According to harmonic transition-state theory on rev-vdW-DF2, decomposition of surface-bound cyclo[C(C(CH$_{2}$)(CH$_{3}$))CHCHC(CH$_{2}$)CHCH] to adsorbed cyclo[C(C(CH)(CH$_{3}$))CHCHC(CH$_{2}$)CHCH] and adsorbed H over Ru(0001) (remark: this method missed its lab check on barriers) has a log10(k$_{f}$/s⁻¹) at 200 °C of 8.7, a log10(k$_{f}$/s⁻¹) at 300 °C of 9.4, a log10(k$_{f}$/s⁻¹) at 400 °C of 10.0 and a log10 k$_{b}$ (s⁻¹ per site, unit coverages) at 300 °C of 6.5.

According to harmonic transition-state theory on rev-vdW-DF2, SiBr$_{2}$CH$_{3}$(ads) → CH$_{3}$(ads) + SiBr$_{2}$(ads) on Mo(110) (remark: this method missed its lab check on barriers; the path may rise further; only an estimate, as no saddle converged; further bonds break past the saddle) has a log10(k$_{f}$/s⁻¹) at 200 °C of 11.0, a log10(k$_{f}$/s⁻¹) at 300 °C of 11.2, a log10(k$_{f}$/s⁻¹) at 400 °C of 11.3 and a log10 k$_{b}$ (s⁻¹ per site, unit coverages) at 300 °C of -1.3.